Ga on N's site in wurtzite GaN in P63mc (charge -1, spin 1/2, about Cs symmetry, nucleus: Ga with 4 N at 1.91 to 1.95 Å, 4.94 Å from the atom with the most spin, mean of 2 alike) was studied in r2SCAN on HSE06 geometries, where its ⁶⁹Ga quadrupole coupling constant equals 6.01 MHz and its spin-up minus spin-down electron count in the atom's Voronoi cell equals 0.006 electrons.